Relaxed structures from a DFT study of randomly placed Nb atoms on Rh sites in Rh (Fm-3m); 2.9 per 100 lattice sites

They can include metastable forms, forms that only their symmetry keeps from distorting, and reference structures, such as a clean host or a free molecule. Many lattices were held, and may come from another functional. Learned potentials proposed many of the starting structures, and made any amorphous part.

A periodic cell (6 Nb and 202 Rh atoms), relaxed in PBEsol with the lattice free:
208
Lattice="3.7871 -9.4624 9.4669 3.7856 -7.5751 -11.3647 13.2451 5.6757 0.0022" pbc="T T T"
Rh 5.706 -7.555 -9.47
Rh 11.376 -5.667 -9.466
Rh 9.472 -3.779 -9.463
Rh 13.24 -3.775 -9.469
Rh 17.03 -3.785 -9.452
Rh 15.141 -1.905 -9.467
Rh 7.56 -5.665 -9.433
Rh 5.66 -9.469 -7.563
Rh 9.474 -9.47 -7.563
Rh 3.771 -7.577 -7.56
Rh 7.575 -7.576 -7.567
Rh 11.373 -7.577 -7.557
Rh 5.698 -5.679 -7.588
Rh 9.47 -5.681 -7.572
Rh 13.24 -5.684 -7.568
Rh 17.038 -5.697 -7.568
Rh 7.574 -3.765 -7.555
Rh 11.357 -3.785 -7.575
Rh 15.14 -3.803 -7.58
Rh 13.246 -1.895 -7.572
Rh 15.133 -0.007 -7.569
Rh 5.697 -11.369 -5.661
Rh 9.461 -11.363 -5.683
Rh 7.572 -9.467 -5.688
Rh 11.381 -9.467 -5.662
Rh 5.678 -7.582 -5.684
Rh 9.464 -7.579 -5.682
Rh 13.251 -7.574 -5.677
Rh 17.03 -7.574 -5.685
Rh 3.797 -5.699 -5.713
Rh 7.567 -5.663 -5.663
Rh 11.335 -5.686 -5.663
Rh 15.139 -5.683 -5.681
Rh 5.674 -3.788 -5.684
Rh 9.468 -3.792 -5.684
Rh 13.246 -3.793 -5.687
Rh 17.013 -3.795 -5.652
Rh 7.593 -1.908 -5.722
Rh 11.352 -1.896 -5.681
Rh 15.136 -1.884 -5.666
Rh 13.233 -0.002 -5.685
Rh 9.463 -13.244 -3.792
Rh 7.573 -11.359 -3.794
Rh 15.146 -11.361 -3.788
Rh 11.338 -11.34 -3.785
Rh 5.698 -9.49 -3.79
Rh 9.466 -9.468 -3.793
Rh 13.249 -9.471 -3.785
Rh 17.032 -9.466 -3.786
Rh 3.798 -7.576 -3.783
Rh 7.573 -7.582 -3.796
Rh 11.358 -7.577 -3.782
Rh 15.136 -7.577 -3.794
Rh 18.918 -7.58 -3.783
Rh 5.679 -5.685 -3.793
Rh 9.464 -5.688 -3.787
Rh 13.247 -5.683 -3.792
Rh 17.03 -5.69 -3.786
Rh 3.801 -3.796 -3.815
Rh 7.569 -3.788 -3.79
Rh 11.336 -3.815 -3.791
Rh 15.138 -3.788 -3.789
Rh 5.712 -1.878 -3.8
Rh 9.462 -1.899 -3.792
Rh 13.239 -1.911 -3.795
Rh 7.589 -0.002 -3.824
Rh 11.354 -0.008 -3.786
Nb 15.128 -0.011 -3.795
Rh 13.229 1.893 -3.788
Nb 3.782 -1.979 -1.954
Rh 9.433 -15.114 -1.896
Rh 7.545 -13.215 -1.892
Rh 11.357 -13.244 -1.896
Rh 15.167 -13.208 -1.895
Rh 5.673 -11.357 -1.892
Rh 9.46 -11.36 -1.896
Rh 13.247 -11.359 -1.896
Rh 17.043 -11.35 -1.896
Rh 7.575 -9.469 -1.895
Rh 11.353 -9.462 -1.888
Rh 15.137 -9.465 -1.9
Rh 18.925 -9.468 -1.886
Rh 5.685 -7.578 -1.896
Rh 9.467 -7.58 -1.895
Rh 13.247 -7.572 -1.894
Rh 17.028 -7.578 -1.891
Rh 3.794 -5.703 -1.908
Rh 7.592 -5.713 -1.9
Rh 11.358 -5.685 -1.894
Rh 15.139 -5.68 -1.897
Rh 1.882 -3.793 -1.891
Rh 5.699 -3.801 -1.893
Rh 9.456 -3.792 -1.892
Rh 13.254 -3.798 -1.898
Rh 17.035 -3.792 -1.895
Rh 7.583 -1.889 -1.909
Rh 11.366 -1.946 -1.912
Rh 15.13 -1.901 -1.889
Rh 5.668 -0.017 -1.905
Rh 9.465 -0.014 -1.893
Rh 13.208 -0.032 -1.89
Rh 11.348 1.888 -1.892
Rh 13.231 3.788 -1.909
Rh 7.554 -15.124 0.004
Rh 9.457 -13.238 0.002
Rh 7.569 -11.351 0.003
Rh 11.356 -11.361 -0.001
Rh 15.123 -11.313 0.018
Rh 5.678 -9.462 -0.009
Rh 9.467 -9.471 0
Rh 13.239 -9.459 -0.003
Rh 17.036 -9.466 0.004
Rh 3.79 -7.568 -0.006
Rh 7.58 -7.585 -0.003
Rh 11.358 -7.572 -0.002
Rh 15.137 -7.571 -0.008
Rh 18.918 -7.571 0.012
Rh 5.703 -5.687 0.016
Rh 9.471 -5.682 -0.005
Rh 13.25 -5.682 0
Rh 17.033 -5.685 -0.007
Rh 3.78 -3.811 -0.005
Rh 7.582 -3.806 0
Rh 11.354 -3.791 -0.002
Rh 15.142 -3.812 0.012
Rh 1.91 -1.868 0.016
Rh 5.66 -1.893 0
Rh 9.446 -1.901 0.001
Rh 13.243 -1.908 0
Rh 0.011 0.002 0.002
Rh 7.557 -0.013 0.012
Rh 11.324 -0.02 0.018
Rh 15.129 -0.013 -0.006
Nb 3.791 0.166 0.001
Rh 5.708 1.932 0.027
Rh 9.457 1.896 0.002
Rh 13.23 1.869 -0.009
Rh 11.367 3.793 -0.008
Rh 7.572 -13.249 1.896
Rh 9.458 -11.357 1.896
Rh 13.252 -11.355 1.891
Rh 5.675 -11.33 1.874
Rh 7.575 -9.461 1.892
Rh 11.354 -9.457 1.892
Rh 15.117 -9.458 1.875
Rh 5.679 -7.575 1.887
Rh 9.472 -7.572 1.892
Rh 13.243 -7.566 1.893
Rh 17.031 -7.574 1.889
Rh 3.779 -5.701 1.906
Rh 7.594 -5.704 1.886
Rh 11.359 -5.679 1.893
Rh 15.14 -5.681 1.888
Rh 1.869 -3.799 1.883
Rh 5.689 -3.804 1.892
Rh 9.466 -3.786 1.892
Rh 13.248 -3.788 1.896
Rh 17.031 -3.784 1.888
Rh 7.557 -1.934 1.927
Rh 11.347 -1.896 1.892
Rh 15.154 -1.919 1.886
Rh 5.677 -0.004 1.901
Rh 9.445 -0.011 1.898
Rh 13.227 -0.037 1.89
Nb 11.362 1.894 1.913
Nb 3.782 -1.973 1.956
Rh 7.572 -11.351 3.786
Rh 5.679 -9.468 3.784
Rh 9.466 -9.46 3.782
Rh 13.26 -9.458 3.781
Rh 3.791 -7.568 3.786
Rh 7.555 -7.557 3.752
Rh 11.358 -7.568 3.789
Rh 15.154 -7.57 3.759
Rh 18.922 -7.572 3.774
Rh 5.676 -5.68 3.788
Rh 9.47 -5.676 3.783
Rh 13.249 -5.679 3.789
Rh 17.012 -5.682 3.76
Rh 3.776 -3.802 3.798
Rh 7.574 -3.794 3.792
Rh 11.356 -3.765 3.769
Rh 15.133 -3.787 3.787
Rh 9.459 -1.897 3.795
Rh 13.244 -1.893 3.788
Rh 11.349 -0.009 3.799
Rh 15.135 -0.011 3.793
Rh 5.661 -11.361 5.665
Rh 7.573 -9.463 5.673
Rh 5.689 -7.571 5.677
Rh 9.461 -7.567 5.667
Rh 13.261 -7.57 5.674
Rh 3.79 -5.704 5.703
Rh 7.571 -5.653 5.654
Rh 11.359 -5.674 5.676
Rh 15.125 -5.652 5.684
Rh 9.466 -3.789 5.682
Rh 13.246 -3.786 5.68
Rh 17.02 -3.781 5.653
Rh 11.356 -1.919 5.699
Rh 15.133 -1.887 5.674
Rh 5.686 -9.465 7.574
Rh 7.581 -7.556 7.558
Nb 11.359 -7.56 7.56
Rh 3.776 -7.55 7.579
Rh 9.461 -5.662 7.571
Rh 13.255 -5.67 7.574
Rh 15.168 -3.739 7.559

A periodic cell (6 Nb and 202 Rh atoms), relaxed in PBEsol with the lattice free:
208
Lattice="3.7887 -7.5702 -11.361 -11.3551 3.791 -7.5743 7.5686 11.359 -3.7922" pbc="T T T"
Rh -1.911 3.813 -20.831
Rh 0 5.688 -20.828
Rh -5.698 -1.867 -18.936
Rh -3.78 0.005 -18.933
Rh -1.906 1.903 -18.92
Rh -3.785 3.789 -18.936
Rh 0.004 3.789 -18.942
Rh -1.889 5.681 -18.942
Rh 1.872 5.702 -18.897
Rh -0.005 7.582 -18.937
Rh -1.887 3.791 -17.05
Rh -3.791 5.683 -17.052
Rh -1.918 7.58 -17.068
Rh -0.008 9.474 -17.052
Rh -5.682 -3.78 -17.039
Rh -7.573 -1.89 -17.042
Rh -3.787 -1.89 -17.035
Rh -5.677 0.005 -17.041
Rh -1.915 0.002 -17.01
Rh -3.781 1.897 -17.044
Rh -0.002 1.897 -17.049
Rh 3.794 1.896 -17.04
Rh 1.895 3.787 -17.042
Rh 5.674 3.788 -17.045
Rh -0.004 5.683 -17.047
Rh 3.792 5.687 -17.045
Rh 1.891 7.576 -17.046
Rh -3.782 -3.796 -15.159
Rh -5.679 -1.89 -15.15
Rh 1.9 -1.891 -15.15
Rh -7.591 0.007 -15.177
Rh 0.028 0.005 -15.173
Rh -5.676 1.902 -15.163
Rh -1.89 1.897 -15.152
Rh 1.896 1.902 -15.152
Rh -3.79 3.813 -15.18
Rh 0.002 3.787 -15.152
Rh 3.791 3.789 -15.152
Rh 7.574 3.789 -15.151
Rh -1.892 5.665 -15.179
Rh 1.893 5.681 -15.158
Rh 5.683 5.68 -15.152
Rh -3.784 7.577 -15.157
Rh -0.027 7.558 -15.162
Rh 3.791 7.583 -15.156
Rh -1.893 9.473 -15.154
Rh 1.893 9.452 -15.215
Rh 0.003 -3.777 -15.14
Rh -1.891 -1.869 -15.122
Rh -3.789 0.006 -15.148
Rh 3.79 0 -15.149
Rh 5.682 1.898 -15.149
Rh -1.87 -3.783 -13.278
Rh 1.9 -3.778 -13.254
Rh -3.782 -1.89 -13.264
Rh 0.011 -1.89 -13.254
Rh -9.457 0.008 -13.255
Rh -5.678 0.028 -13.288
Rh -1.884 0.003 -13.26
Rh 1.894 0.003 -13.259
Rh 5.683 0.003 -13.257
Rh -7.551 1.885 -13.262
Rh -3.786 1.904 -13.262
Rh 0.009 1.902 -13.259
Rh 3.79 1.897 -13.26
Rh -5.679 3.793 -13.261
Rh -1.912 3.761 -13.284
Rh 1.897 3.795 -13.262
Rh 5.705 3.767 -13.257
Rh 9.461 3.791 -13.254
Rh -3.781 5.681 -13.262
Rh -0.006 5.675 -13.258
Rh 3.801 5.679 -13.266
Rh 7.567 5.68 -13.26
Rh -5.694 7.576 -13.276
Rh -1.89 7.567 -13.265
Nb 1.898 7.573 -13.266
Rh 5.671 7.571 -13.262
Rh -3.804 9.468 -13.273
Rh 0.003 9.481 -13.289
Rh -1.908 11.399 -13.279
Rh -0.017 -5.679 -13.233
Rh 3.793 -1.869 -13.237
Rh 7.569 1.894 -13.249
Rh 1.895 -5.679 -11.365
Rh 0.023 -3.804 -11.361
Rh 3.79 -3.782 -11.364
Rh -1.884 -1.895 -11.362
Rh 1.896 -1.892 -11.365
Rh 5.685 -1.892 -11.361
Rh -7.569 0.007 -11.374
Nb -3.779 0.002 -11.369
Rh 0.003 0.005 -11.363
Rh 3.788 -0.001 -11.369
Rh -9.474 1.927 -11.403
Rh -5.687 1.897 -11.359
Rh -1.864 1.903 -11.385
Rh 1.897 1.897 -11.364
Rh 5.676 1.894 -11.368
Rh -7.591 3.814 -11.369
Rh -3.789 3.789 -11.368
Rh 0.028 3.807 -11.36
Rh 3.794 3.788 -11.372
Rh 7.571 3.786 -11.361
Rh -5.695 5.686 -11.388
Rh -1.896 5.67 -11.373
Rh 1.911 5.655 -11.362
Rh 5.682 5.679 -11.366
Rh 9.454 5.686 -11.37
Rh -3.766 7.582 -11.364
Rh -0.017 7.571 -11.353
Rh 7.564 7.579 -11.372
Rh -5.666 9.469 -11.356
Nb -1.908 9.542 -11.443
Rh 1.88 9.478 -11.361
Rh -3.804 11.38 -11.362
Rh -1.894 13.255 -11.359
Rh 3.785 7.556 -11.342
Rh -0.009 11.374 -11.344
Rh 1.896 -3.785 -9.471
Rh -3.767 -1.891 -9.454
Rh 0.001 -1.913 -9.495
Rh 3.784 -1.886 -9.472
Rh -5.696 -0.018 -9.47
Rh -1.864 0.02 -9.466
Rh 1.891 0.002 -9.473
Rh 5.674 0 -9.472
Rh -7.584 1.902 -9.483
Rh -3.783 1.916 -9.496
Rh -0.001 1.9 -9.463
Rh 3.81 1.885 -9.495
Rh -9.464 3.793 -9.464
Rh -5.701 3.773 -9.471
Rh -1.89 3.8 -9.471
Rh 5.678 3.787 -9.478
Rh -3.803 5.667 -9.47
Rh 0.025 5.692 -9.488
Rh 3.784 5.676 -9.47
Rh 7.569 5.684 -9.471
Rh -5.669 7.576 -9.473
Rh 1.888 7.582 -9.475
Rh 5.698 7.582 -9.454
Rh 3.758 9.449 -9.473
Rh -7.564 9.469 -9.468
Rh -3.776 9.472 -9.474
Rh -0.016 9.464 -9.466
Rh -1.896 11.364 -9.46
Rh -0.007 13.258 -9.456
Rh 1.924 3.742 -9.447
Rh -7.549 5.688 -9.445
Nb -1.904 7.5 -9.388
Rh 1.909 11.384 -9.442
Rh -1.868 -1.91 -7.575
Rh 1.894 -1.889 -7.582
Rh -3.778 -0.005 -7.584
Rh 0.017 -0.003 -7.56
Rh 3.789 -0.001 -7.579
Nb -5.663 1.905 -7.569
Rh -1.902 1.902 -7.577
Rh 1.903 1.892 -7.579
Rh 5.675 1.894 -7.58
Rh -7.581 3.791 -7.569
Rh -3.782 3.81 -7.553
Rh 0.001 3.79 -7.578
Rh 3.79 3.788 -7.576
Rh -5.684 5.678 -7.575
Rh -1.867 5.686 -7.552
Rh 1.896 5.677 -7.576
Rh 5.657 5.677 -7.603
Rh -3.803 7.575 -7.567
Rh 0.016 7.569 -7.559
Rh 3.786 7.571 -7.579
Rh 7.564 7.582 -7.585
Rh -1.893 9.476 -7.572
Rh 5.676 9.472 -7.577
Rh -0.005 11.359 -7.573
Rh 3.791 11.359 -7.572
Rh 1.904 9.442 -7.538
Rh 0.003 -1.885 -5.682
Rh -1.901 -0.006 -5.683
Rh 1.897 0.004 -5.691
Rh -3.769 1.896 -5.672
Nb -0.001 1.899 -5.679
Rh 3.78 1.898 -5.689
Rh -5.675 3.799 -5.672
Rh 1.899 3.796 -5.682
Rh -3.811 5.702 -5.677
Rh 0.009 5.67 -5.669
Rh 3.814 5.699 -5.678
Rh -1.89 7.574 -5.682
Rh 1.92 7.566 -5.653
Rh 5.676 7.574 -5.684
Rh 3.789 9.471 -5.685
Rh 7.565 9.457 -5.669
Rh 5.68 11.361 -5.687
Rh -1.902 3.772 -5.644
Rh -0.001 0.001 -3.781
Rh -5.672 1.892 -3.787
Rh -1.876 1.894 -3.751
Rh 1.903 1.896 -3.78
Rh 0.012 3.792 -3.775
Rh 3.791 3.79 -3.786
Rh 1.9 5.681 -3.786
Rh 3.791 7.575 -3.784
Rh 5.652 9.492 -3.789
Rh 0.003 1.897 -1.894
Rh 1.898 3.79 -1.89
Rh -0.003 0 0

A periodic cell (6 Nb and 202 Rh atoms), relaxed in PBEsol with the lattice free:
208
Lattice="-0.0011 7.5681 11.3576 -0.0008 -11.3523 7.5718 15.1489 0 -0.0015" pbc="T T T"
Rh 11.35 -0.002 0.002
Nb 3.861 -1.896 1.822
Rh 0.003 -1.894 1.876
Rh 7.576 -1.891 1.897
Rh 11.354 -1.895 1.89
Rh 1.895 -0.004 1.891
Rh 5.699 0.01 1.895
Rh 9.465 -0.004 1.893
Rh 13.25 0.006 1.884
Rh 5.721 -5.669 3.785
Rh 13.207 -5.674 3.796
Rh 3.791 -3.778 3.789
Rh 7.578 -3.785 3.789
Rh 11.354 -3.788 3.785
Rh 15.141 -3.819 3.789
Rh 5.685 -1.891 3.796
Rh 9.47 -1.89 3.789
Nb 13.266 -1.896 3.781
Rh 3.783 -0.01 3.783
Rh 7.58 0.003 3.787
Rh 11.357 0.005 3.788
Rh 15.14 0.034 3.787
Rh 1.918 1.905 3.786
Rh 5.721 1.886 3.786
Rh 9.451 1.912 3.783
Rh 13.205 1.894 3.786
Nb 1.805 -1.892 3.864
Rh 1.908 -7.563 5.707
Rh 5.687 -7.568 5.676
Rh 9.444 -7.572 5.7
Rh 13.251 -7.568 5.677
Rh 3.793 -5.688 5.707
Rh 7.574 -5.67 5.684
Rh 11.353 -5.676 5.685
Rh 15.147 -5.673 5.688
Rh 1.898 -3.808 5.694
Rh 5.683 -3.776 5.681
Rh 9.471 -3.785 5.677
Rh 13.245 -3.766 5.715
Rh 3.795 -1.891 5.68
Rh 7.598 -1.891 5.696
Rh 11.351 -1.889 5.683
Rh 15.136 -1.89 5.71
Rh 1.896 0.022 5.692
Rh 5.683 -0.004 5.681
Rh 9.47 0.003 5.68
Rh 13.246 0.009 5.692
Rh 3.793 1.908 5.698
Rh 7.575 1.887 5.682
Rh 11.355 1.892 5.686
Rh 15.145 1.896 5.682
Rh 1.892 3.779 5.686
Rh 13.251 3.783 5.678
Rh 1.892 -9.473 7.533
Rh 3.795 -11.335 7.559
Rh 5.702 -9.459 7.593
Rh 9.469 -9.463 7.569
Rh 13.233 -9.441 7.569
Rh -0.001 -7.57 7.569
Rh 3.795 -7.574 7.574
Rh 7.577 -7.566 7.57
Rh 11.347 -7.569 7.567
Rh 1.891 -5.674 7.625
Rh 5.701 -5.676 7.551
Rh 9.466 -5.673 7.575
Rh 13.233 -5.699 7.566
Rh 3.794 -3.788 7.575
Rh 7.578 -3.79 7.574
Rh 11.348 -3.786 7.575
Rh 15.146 -3.784 7.581
Rh 1.92 -1.874 7.572
Rh 5.702 -1.897 7.588
Rh 9.448 -1.894 7.594
Rh 13.226 -1.891 7.604
Rh 3.8 0.003 7.567
Rh 7.575 0.005 7.569
Rh 11.354 0.004 7.573
Rh 15.138 0.005 7.579
Rh 1.887 1.897 7.609
Rh 5.686 1.895 7.563
Rh 9.467 1.898 7.567
Rh 13.255 1.916 7.588
Rh -0.002 3.793 7.57
Rh 3.794 3.791 7.574
Rh 7.58 3.781 7.567
Rh 11.349 3.784 7.568
Rh 13.25 -3.81 9.442
Rh 1.914 -0.003 9.447
Rh 9.446 0.007 9.444
Rh 3.803 1.872 9.44
Rh 13.246 3.798 9.449
Rh 7.605 5.677 9.441
Rh 15.125 5.681 9.444
Rh 3.79 -9.468 9.459
Rh 11.351 -9.462 9.456
Rh 7.6 -9.438 9.458
Rh 15.128 -9.449 9.458
Rh 1.894 -7.583 9.461
Rh 5.683 -7.571 9.461
Rh 9.466 -7.564 9.462
Rh 13.251 -7.57 9.466
Rh 3.802 -5.68 9.467
Rh 7.568 -5.678 9.468
Rh 11.357 -5.685 9.468
Rh 15.141 -5.684 9.465
Rh 1.893 -3.779 9.466
Rh 5.683 -3.792 9.466
Rh 9.466 -3.791 9.473
Rh 3.795 -1.897 9.464
Rh 7.576 -1.896 9.46
Rh 11.345 -1.894 9.46
Rh 15.146 -1.896 9.458
Rh 5.689 0.004 9.461
Rh 13.248 0.002 9.459
Rh 7.573 1.897 9.464
Rh 11.354 1.893 9.462
Rh 15.142 1.898 9.465
Rh 1.891 3.784 9.463
Rh 5.69 3.778 9.463
Rh 9.469 3.775 9.464
Rh 3.789 5.675 9.46
Rh 11.347 5.678 9.471
Rh 5.721 -1.874 11.332
Rh 13.213 -1.879 11.332
Rh 0.002 -0.009 11.341
Rh 11.346 0.002 11.349
Rh 1.892 1.895 11.317
Rh 13.251 1.878 11.33
Rh 3.798 3.764 11.341
Rh 1.911 5.661 11.345
Rh 5.695 5.678 11.339
Rh 9.443 5.677 11.33
Rh 13.233 5.673 11.337
Rh 3.795 -7.586 11.36
Rh 7.571 -7.568 11.362
Rh 11.359 -7.569 11.361
Rh 15.14 -7.586 11.36
Nb 1.894 -5.691 11.352
Rh 5.675 -5.684 11.361
Rh 9.465 -5.685 11.354
Rh 13.256 -5.673 11.36
Rh 3.801 -3.778 11.358
Rh 7.57 -3.785 11.357
Rh 11.359 -3.788 11.357
Rh 15.136 -3.781 11.356
Rh 1.894 -1.896 11.351
Rh 9.468 -1.899 11.351
Rh 3.789 -0.002 11.355
Rh 7.583 0 11.354
Rh 5.683 1.886 11.358
Rh 9.469 1.89 11.354
Rh 7.575 3.781 11.352
Rh 11.354 3.782 11.359
Rh 15.145 3.786 11.356
Rh -0.002 7.561 11.358
Rh 9.467 -7.566 13.249
Rh 7.573 -5.673 13.245
Rh 1.909 -3.801 13.249
Rh 5.684 -3.782 13.248
Rh 9.447 -3.802 13.246
Rh 13.249 -3.784 13.249
Rh 3.794 -1.889 13.241
Rh 15.145 -1.905 13.227
Rh 1.885 0.011 13.241
Rh 5.682 0.003 13.245
Rh 9.471 -0.005 13.247
Nb 13.257 0.011 13.247
Rh 3.785 1.897 13.25
Rh 7.604 1.869 13.24
Rh 11.348 1.897 13.242
Rh 15.138 1.884 13.243
Rh 5.694 3.767 13.249
Rh 9.444 3.806 13.249
Rh 13.251 3.773 13.238
Rh 5.685 -7.561 13.253
Rh 3.799 -5.679 13.256
Rh 11.356 -5.67 13.251
Rh 15.14 -5.675 13.255
Rh 7.576 -1.892 13.251
Rh 11.35 -1.896 13.251
Rh 1.914 3.812 13.253
Rh 1.892 -5.673 15.149
Rh 9.473 -5.673 15.14
Rh 3.798 -3.789 15.143
Rh 7.572 -3.781 15.139
Rh 11.359 -3.777 15.139
Rh 15.139 -3.787 15.137
Nb 1.89 -1.88 15.143
Rh 5.676 -1.886 15.134
Rh 9.465 -1.887 15.142
Rh 13.26 -1.9 15.141
Rh 3.792 0.019 15.138
Rh 7.574 -0.001 15.143
Rh 11.352 -0.001 15.149
Rh 1.917 1.878 15.144
Rh 5.722 -5.692 15.171
Rh 13.208 -5.689 15.159
Rh 15.145 0.025 15.161
Rh 9.449 1.871 15.153
Rh 1.892 -3.785 17.033
Rh 5.686 -3.779 17.031
Rh 9.468 -3.772 17.028
Rh 3.801 -1.873 17.009
Rh 7.566 -1.897 17.033
Rh 11.358 -1.891 17.031
Rh 15.141 -1.894 17.039
Rh 13.247 -3.794 17.058
Rh 7.578 -3.783 18.925
